With r²SCAN, we obtain for B interstitial at the Si core of the vacancy-type Frank partial in SiC (P63mc, hexagonal) (4H polytype, b = 1/4[0001], ξ along ⟨11-20⟩, faulted (0001) plane, lowest-energy core among those searched, 12.3 Å line length per defect) a dNN(B), bulk, q = +1 of 1.74 Å and a q_Löwdin(B), bulk, defect charge +1 of -0.25 e.